BaPd8P (space group Fm-3m) by DFT (PBEsol) => magnetic moment per atom 0.00 Bohr magnetons per atom
MgPtSn (space group F-43m) by DFT-LDA => magnetic moment per atom 0.00 Bohr magnetons per atom
Y2BiPa3O12 (space group No. 65) by r2SCAN meta-GGA => magnetic moment per atom 0.00 Bohr magnetons per atom
NaTl2BiCl6 (space group No. 225) by r2SCAN+rVV10 => magnetic moment per atom 0.00 Bohr magnetons per atom
Ho2AgBiO6 (space group No. 146) by r2SCAN meta-GGA (remark: 4f moments left out) => magnetic moment per atom 0.00 Bohr magnetons per atom
orthorhombic perovskite BaCeO3 (space group No. 62) by r2SCAN meta-GGA => magnetic moment per atom 0.00 Bohr magnetons per atom
TlPt2S3 (space group No. 166) by r2SCAN+rVV10 => magnetic moment per atom 0.00 Bohr magnetons per atom
YNi2Ge2 (space group I4/mmm) by r2SCAN meta-GGA => magnetic moment per atom 0.00 Bohr magnetons per atom